DFT results

compound  space group  method  clamped-ion dielectric permittivity ε(∞)  refractive index n  birefringence magnitude  sub-bandgap reflectance  electronic polarizability α$_e$ [Å³ per formula unit]
BBiO$_4$Sr  P2$_1$/c, No. 14  HSE  3.66  1.91  0.113  0.098  11.3